Computed values

Formula  Symmetry  Method  Result
SMoO6  P4/n  DFT-PBEsol  density ρ 3.772 g/cm3; mean nearest-neighbor separation 1.587 Å; a-axis lattice constant 4.774 Å; cell length c 8.654 Å; mean bond length between the S site and its 5 nearest neighbours 1.579 Å
ZrGe3O8  P2/m  DFT (LDA)  density ρ 6.034 g/cm3; mean nearest-neighbor separation 1.900 Å; a-axis lattice constant 4.491 Å; b lattice parameter 2.961 Å; cell length c 9.048 Å; interaxial angle β in the conventional cell 90.30 deg